1. PuCoBC (No. 129): r2SCAN meta-GGA ħω_p 2.35 eV, square root of the mean-square Fermi velocity 1.82 ×10⁵ m/s, resistivity–mean free path product (ρλ) 22.9 ×10⁻¹⁶ Ω m², lowest Drude plasma frequency 1.68 eV, maximum Drude plasma frequency 2.62 eV, product of resistivity and electron mean free path along the most favourable axis 19.7 ×10⁻¹⁶ Ω m²
2. Na6Au2Ga (No. 166): r2SCAN meta-GGA ħω_p 3.97 eV, square root of the mean-square Fermi velocity 5.79 ×10⁵ m/s, resistivity–mean free path product (ρλ) 20.0 ×10⁻¹⁶ Ω m², lowest Drude plasma frequency 3.65 eV, maximum Drude plasma frequency 4.54 eV, product of resistivity and electron mean free path along the most favourable axis 17.5 ×10⁻¹⁶ Ω m²